First-principles data

## wz-CoO(0001) with 5.7 bridging OH nm⁻², as a model of the native oxide on cobalt, reaction [C2H3O2]* + Hf(NMe2)4 → NMe2* + [C2H3O2]Hf(NMe2)3* (Hf(NMe2)4 = tetrakis(dimethylamido)hafnium) at a full inhibitor layer of acetic acid (bound by AcOH + OH* → C2H3O2* + H2O; 5.7 per nm²), less one molecule per cell,, 1.40 nm² supercell
rev-vdW-DF2//r2SCAN+rVV10 results
remark: not checked against measurements; other bonds change too; this method nearly closes the oxide's gap
final-state energy with products adsorbed, relative to reactants at infinite separation: 0.28 eV